First-principles data

Compound & Symmetry & System & Functional & Remark & Work function [eV] & measured \\
\hline
orthorhombic LaNi₂SbN(100) surface & Cmcm & 5.6-Å-thick slab & hybrid DFT (HSE06) & - & 4.11 & - \\
orthorhombic Ti₆RuCu₅(010) surface & Cmm2 & 19.6-Å-thick slab & DFT (r2SCAN) & - & 4.23 & - \\
monoclinic Ta₃MoAs₃P(010) surface & Cm & 8.4-Å-thick slab & DFT (PBEsol) & - & 4.81 & - \\
tetragonal RhNi₃Al₄(110) surface & P4/mmm & 10.2-Å-thick slab & BLYP & - & 4.18 & - \\
trigonal InBSb₂(112̄0) surface & P3m1 & 6.1-Å-thick slab & DFT (PBEsol) & doubtful & 3.92 & - \\
tetragonal Ba₅Sr₄Mg(110) surface & P4/mmm & 6.1-Å-thick slab & DFT (PBEsol) & - & 2.44 & - \\
ScSbSe₃ & - & germanium atom occupying an antimony lattice site in a sheet, 1-in-4 replacement & hybrid DFT (HSE06) & doubtful & 6.09 & - \\
monoclinic Sc₂In₃GaN₆(100) surface & C2/m & 4.8-Å-thick slab & WC & doubtful & 3.73 & - \\
Ta3Mo5 & I4mm & (100) surface, 11.2 Å film & DFT (r2SCAN) & - & 4.58 & - \\
orthorhombic V₂Ru(001) surface & Cmcm & 10.5-Å-thick slab & MS1 & - & 4.67 & - \\
hexagonal Ca₂Au₃Zn₆(101̄0) surface & P6̄2m & 19.8-Å-thick slab & hybrid DFT (HSE06) & - & 3.69 & - \\
ε-Au₃In(001) surface & - & 10.3-Å-thick slab & DFT (PBEsol) & doubtful & 4.80 & - \\
Hf2Co4Ga3 & C2/m & (010) surface, 8.6 Å film & DFT (r2SCAN) & - & 4.27 & - \\
rhombohedral BaRh₂Zn(112̄0) surface & R3̄m & 11.1-Å-thick slab & DFT (PBEsol) & - & 3.44 & - \\
orthorhombic Hf₂CuSi₄(001) surface & Cmcm & 3.6-Å-thick slab & hybrid DFT (HSE06) & - & 4.47 & - \\
AuCu4 & I4/m & (110) surface, 12.4 Å film & DFT (r2SCAN) & - & 4.31 & - \\
tetragonal Ba₂SrMg(110) surface & P4mm & 15.0-Å-thick slab & hybrid DFT (HSE06) & - & 2.50 & - \\
Nb4SiBi2 & - & (100) film, about 10 Å thick (on the ordered crystal's own axes), with V for the outermost Nb & hybrid DFT (HSE06) & doubtful & 4.64 & - \\
VPdAu & I4mm & (100) surface, 11.0 Å film & DFT (r2SCAN) & - & 4.48 & - \\
ScTi3In3 & P63/m & (0001) surface, 11.7 Å film & r2SCAN+D3(BJ)-ATM & - & 4.11 & - \\
cubic YB₆(110) surface & Pm3̄m & 5.8-Å-thick slab & DFT (PBEsol) & - & 5.22 & YB6 (Pm-3m): work function 2.22 eV (Richardson work function, thermionic emission) \\
RhSb & - & (001) film, around 10 angstroms thick, outermost antimony swapped out for germanium & hybrid DFT (HSE06) & doubtful & 4.37 & - \\
trigonal MgRh₃In₂(101̄0) surface & P3̄m1 & 11.6-Å-thick slab & HSE03 & - & 4.23 & - \\
trigonal LaScNi₂Ga₂(112̄0) surface & P3̄m1 & 8.5-Å-thick slab & hybrid DFT (HSE06) & - & 3.62 & - \\
orthorhombic Sc₆FeZn₅(001) surface & Immm & 6.9-Å-thick slab & DFT (PBEsol) & - & 3.82 & - \\
Fe2CoAl & F-43m & (110) surface, 9.9 Å film & DFT (PBEsol) & - & 4.86 & - \\
tetragonal Sc₅Ru₄In(101) surface & P4/mmm & 9.4-Å-thick slab & DFT (PBEsol) & - & 3.68 & - \\
rhombohedral BaSrPtGe(112̄0) surface & R3m & 4.4-Å-thick slab & DFT (r2SCAN) & - & 2.72 & - \\
tetragonal YMnPdSi₂(100) surface & I4̄m2 & 6.0-Å-thick slab & hybrid DFT (HSE06) & - & 4.16 & - \\
rhombohedral MgHfAs₂(112̄0) surface & R3̄m & 5.7-Å-thick slab & MS1 & - & 4.25 & - \\
InSe₂ & - & neutral vacancy on the indium sublattice in a sheet, supercell size: 24 atoms & DFT (r2SCAN) & doubtful & 5.58 & - \\
orthorhombic MgAu₆Zn₅(001) surface & Immm & 13.1-Å-thick slab & HISS & - & 4.86 & - \\